Calculations on tetragonal LiTiNbPd (P4/nmm) with r2SCAN yield a formation energy of -0.31 eV atom⁻¹.
With r2SCAN, we obtain for cubic CaLaO2 (Fd-3m) a formation energy of -3.06 eV atom⁻¹.
Calculations on nickelskutterudite (NiAs3) (Im-3) with r2SCAN yield a formation energy of -0.19 eV atom⁻¹.
With r2SCAN, we obtain for tetragonal TlIn3Te4 (I422) a formation energy of -0.44 eV atom⁻¹.
Calculations on TiSeS (R3m) (no spin) with r2SCAN+rVV10 yield a formation energy of -1.39 eV atom⁻¹.
With r2SCAN+U, we obtain for monoclinic Mo4O11F (Pc) a formation energy of -1.97 eV atom⁻¹.
Calculations on monoclinic Nd3Ni2TaO9 (P2_1/c) with r2SCAN+U yield a formation energy of -3.02 eV atom⁻¹.
With r2SCAN, we obtain for tetragonal PbNb4O6 (P4/mmm) a formation energy of -2.22 eV atom⁻¹.
Calculations on monoclinic CuNb2O6 (P2_1/c) with r2SCAN+U yield a formation energy of -2.49 eV atom⁻¹.
With HSE06, we obtain for orthorhombic Be2TeSe (Pna2_1) a formation energy of -0.69 eV atom⁻¹.
Calculations on monoclinic Cr3Rh2O12 (P2_1/c) with r2SCAN+U yield a formation energy of -1.43 eV atom⁻¹.
With r2SCAN, we obtain for Cs4Hg3Zn3Ge2Se12 (C2/c) a formation energy of -0.80 eV atom⁻¹.
Calculations on hexagonal HgGa2S2 (P-6m2) with r2SCAN+rVV10 yield a formation energy of -0.58 eV atom⁻¹.
With r2SCAN, we obtain for tetragonal Sc4AsSe3 (I4/mmm) a formation energy of -1.79 eV atom⁻¹.
With r2SCAN+rVV10, we obtain for MgZnS2 (P-4m2) a formation energy of -1.29 eV atom⁻¹.
Calculations on rhombohedral PtP2 (R-3m) with HSE06+D3 yield a formation energy of -0.55 eV atom⁻¹.
With r2SCAN, we obtain for hexagonal Mo2NiP3 (P6_3/mmc) a formation energy of -0.65 eV atom⁻¹.
Calculations on monoclinic ZnInAlAs2Se (Cm) with HSE06 yield a formation energy of -0.58 eV atom⁻¹.
With HSE06, we obtain for monoclinic Mg2ZnV2O8 (P2_1) a formation energy of -2.47 eV atom⁻¹.
With r2SCAN, we obtain for cubic LiAuGa2 (Fm-3m) a formation energy of -0.29 eV atom⁻¹.
With r2SCAN, we obtain for Zn2Ga2O5 (R3m) a formation energy of -1.84 eV atom⁻¹.
With r2SCAN+rVV10, we obtain for monoclinic Dy7S6F9 (C2/m) (spin polarization neglected) a formation energy of -3.61 eV atom⁻¹.
Calculations on orthorhombic Cs3WSbTe3 (Pnma) with r2SCAN+rVV10 yield a formation energy of -0.65 eV atom⁻¹.
With r2SCAN, we obtain for tetragonal Ba2WO5 (I4cm) a formation energy of -2.86 eV atom⁻¹.